Simulation summary

Ac4 Br3 Ge4 I1 Mg4 [Pm, No. 6]; B3PW91 (remark: doubtful: it includes the strain energy of another functional's geometry); enthalpy of mixing ΔH_mix from the R-3m end members MgAcGeBr and MgAcGeI: 0.437 meV/atom
Ac2 Br1 Ge2 I1 Mg2 [P2/m, No. 10]; B3PW91 (remark: doubtful: it includes the strain energy of another functional's geometry); enthalpy of mixing ΔH_mix from the R-3m end members MgAcGeBr and MgAcGeI: -0.018 meV/atom
Ac4 Br1 Ge4 I3 Mg4 [Pm, No. 6]; PET-OMat-S (machine-learned potential) (remark: doubtful: it includes the strain energy of another functional's geometry); enthalpy of mixing ΔH_mix from the R-3m end members MgAcGeBr and MgAcGeI: -0.191 meV/atom